r²SCAN predicts that the P-H pair (P_{In}–H_{i}) in zinc-blende indium monophosphide (charge +1, C3v symmetry, local vibrational mode: the 6th highest of 9 found about its light atoms, mostly of atoms other than the defect's H and P, 2-fold degenerate, in a phonon gap) (remark: further local modes may be missing) has a weight in the mode's kinetic energy distribution (KED) of a single P at 2.27 Å from the defect P, highest of 3 such atoms of 0.28, a weight in the mode's kinetic energy distribution (KED) of a single P at 2.27 Å from the defect P, 2nd highest of 3 such atoms of 0.22 and a mode kinetic energy fraction on the 3rd largest contributor of the 3 P neighbours 2.27 Å from the defect's P of 0.21.